First-principles data

| Formula | Space group | System | Theory | Volumetric strain [%] |
|---|---|---|---|---|
| Mn<sub>2</sub>LuCsO<sub>6</sub> | P-6m2, No. 187 | at a pressure of 6 GPa | DFT (PBE) | -6.208 |